First-principles data

* LaPt4Sn2 in I4/mcm: r²SCAN mean Bader charge (La) 1.66 e, mean Bader charge (Pt) -0.83 e, mean Bader charge (Sn) 0.82 e
* LaAu<sub>10</sub>Al<sub>2</sub> in Fmmm: r²SCAN colour CIELAB (L*) 86, colour CIELAB (a*) 0.00, colour CIELAB (b*) 8, colour CIELAB (C*) 8
* SrY<sub>4</sub>Al<sub>5</sub> in P4/mmm: r²SCAN permittivity at 633 nm (ε1) -2.8, permittivity at 633 nm (ε2) 27
* MgZr<sub>3</sub>Ni<sub>8</sub> in R3m: r²SCAN states at the Fermi level 0.67 per eV per atom
* SrLaPd<sub>2</sub> in P2<sub>1</sub>/m: r²SCAN quadrupole coupling size (La) 9.13 MHz, highest NQR line (La) 1.82 MHz
* C4H12CaO10 in P-1: r2SCAN+SOC valence spin splitting 0.00 meV, valence spin splitting coefficient α 0.00 eV Å, conduction spin splitting 0.00 meV, conduction spin splitting coefficient α 0.00 eV Å
* NH<sub>4</sub>CsI<sub>2</sub> in I4<sub>1</sub>/amd: r2SCAN+rVV10 energy above hull 36 meV/atom, cohesive energy 3.02 eV/atom, density 3.25 g/cm³, formation energy with spin-orbit coupling -0.783 eV/atom
* Ba<sub>2</sub>UAs<sub>3</sub> in C2/m: r2SCAN+rVV10 electron density of states mass 5.7 m_e, effective density of conduction states at 300 K 3.4e+20 per cm³, distance to the next conduction band of its spin 0.00 eV, hole mass 2.2 m_e, hole density of states mass 5.5 m_e, effective density of valence states at 300 K 3.2e+20 per cm³
* Ac<sub>2</sub>AlN<sub>3</sub> in Cmce: r²SCAN computed least direct gap with spin-orbit coupling 1.65 eV
* ZnGa<sub>4</sub>Al<sub>2</sub> in P2<sub>1</sub>/m: r²SCAN width of hyperbolic range 0.00 eV, mean interband ε2 from 800 to 2500 nm 122
* TlAg<sub>2</sub>AlSe<sub>4</sub> in I-4: r2SCAN+rVV10 mean electron mass 0.10 electron masses
* CaScOsO<sub>6</sub> in P-31c: HSE sizes of the largest moments within atomic spheres (Os) 0.45 μB
* ordered Hf<sub>0.2</sub>Ti<sub>0.8</sub>Se<sub>2</sub> in P-3m1: r2SCAN+rVV10 electrons per atom (filled shells, Hf 5d) 2.8, electrons per atom (filled shells, Ti 3d) 2.6, band centre from the Fermi level (filled shells, Ti 3d) -3.01 eV, electrons per atom (filled shells, Se 4p) 4.5, band centre from the Fermi level (filled shells, Se 4p) -2.99 eV
* Rb<sub>3</sub>Pm<sub>2</sub>SmO<sub>6</sub> in C2/m: r²SCAN energy of formation -2.84 eV per atom
* Y2RhSe in Cmcm: r²SCAN interband ε2 (0.5 eV) 28, interband ε2 (0.75 eV) 11, interband ε2 (1 eV) 8.8, interband ε2 (1.25 eV) 12, interband ε2 (1.5 eV) 15, interband ε2 (2 eV) 15
* C<sub>14</sub>H<sub>20</sub>N<sub>6</sub>NiS<sub>4</sub> in P-1: r2SCAN+rVV10 field gradient Vzz (Ni) -15.7 ×10²¹ V/m², field gradient's asymmetry (Ni) 0.59, quadrupole coupling size (Ni) 61.6 MHz, highest NQR line (Ni) 32.6 MHz